Simulation summary

* polar orthorhombic (Pca21) ZrO2 with Ga on 6.25% of the cation sites and compensating vacancies on 1.56% of the O sites, (001) film, +3% epitaxial strain, one Zr30Ga2O63 SQS supercell: LDA (remark: not checked against measurements) computed bandgap energy (counting any defect levels) 3.44 eV